Computed values

We ran DD-PBE0 on HSE06 geometries on a missing oxygen atom (v$_{\mathrm{O}}$) in zircon-type HfSiO$_{4}$ (q = -3, S = 1/2, approximate Cs symmetry) (remark: the state is in doubt) and found that its sum of Hf atomic spin populations is 0.48 electrons, its sum of O atomic spin populations is 0.29 electrons and its sum of Si atomic spin populations is 0.24 electrons.
We ran DD-PBE0 on HSE06 geometries on lanthanum replacing hafnium (La$_{\mathrm{Hf}}$) in monoclinic HfO$_{2}$ in #14 (spin-1 center in the +1 charge state, symmetry close to C1) (remark: a lower, rearranged state exists) and found that its sum of Hf atomic spin populations is -0.06 electrons, its sum of La atomic spin populations is 0.04 electrons and its sum of O atomic spin populations is 2.02 electrons.
When an oxygen–zirconium divacancy (v$_{\mathrm{O}}$–v$_{\mathrm{Zr}}$) in HfZrO$_{4}$ in #7 (polar o-phase, (001) planes stacked Hf/Zr/Hf/Zr, q = -1, spin state S = 1/2, O site with a first shell of 1 Hf + 2 Zr at d$_{avg}$ = 2.11 Å, local symmetry ~C1) is calculated with HSE06 hybrid DFT (remark: this charge is never the stable one), the sum of Hf atomic spin populations is -0.02 electrons, the sum of O atomic spin populations is 1.03 electrons and the sum of Zr atomic spin populations is -0.01 electrons.